Simulation summary

Task: estimate the GGA-PBEsol result for wurtzite SnC (P63mc).
Answer: volume per atom 15.9 A^3/atom

Task: estimate the GGA-PBEsol result for Ge2Sn4Se5Te (P3m1).
Answer: volume per atom 25.4 A^3/atom

Task: estimate the GGA-PBEsol result for La4PtO8 (Cmmm) (at 1.5 GPa).
Answer: volume per atom 13.9 A^3/atom

Task: estimate the TM result for Ti2Te (P63/mmc).
Answer: volume per atom 19.5 A^3/atom

Q: What does r²SCAN give for In3AuAl3Ge2 (#189) (+2.4% biaxial strain in the (10-10) plane)?
A: The volume per atom is 20.5 A^3/atom.

Q: What does HSE06 give for Ta3Co7FeAl (#156)?
A: The volume per atom is 13.3 A^3/atom.

Task: estimate the PET-OMat-S (machine-learned potential) result for wolframite-type NiMoO4.
Answer: volume per atom 10.9 A^3/atom

Task: estimate the r²SCAN result for Mg2PbHg4Se7 (#160) (at 2 GPa).
Answer: volume per atom 28.7 A^3/atom